DFT results

At the LDA level, B7 N8 Sc1 (space group Amm2) shows a mh* (harmonic average over directions) of 4.904 m0.
At the mBJ level, Sn2ScTaO6 (space group P4/mmm) shows a mh* (harmonic average over directions) of 0.521 m0.
According to PBE, Al1 Ga1 N4 Sc2 (space group R3m) (pressure: 6 GPa) has a mh* (harmonic average over directions) of 0.666 m0.
According to vdW-DF-C09, ordered Ga0.75Al0.25N (space group Pm) has a mh* (harmonic average over directions) of 0.490 m0.
At the PBEsol level, SrSc2ZrO6 (space group R32) shows a mh* (harmonic average over directions) of 0.836 m0.
At the r2SCAN level, Be1 In2 P2 S1 (space group P-6m2) (remark: doubtful) shows a mh* (harmonic average over directions) of 0.369 m0.
According to PBE, barium indium niobate (space group P4/mmm) (biaxially strained by +1% in the (001) plane, cell otherwise fixed) (remark: doubtful) has a mh* (harmonic average over directions) of 0.648 m0.
According to PBE, Ba1 S3 Sn1 (space group P63/mmc) has a mh* (harmonic average over directions) of 0.630 m0.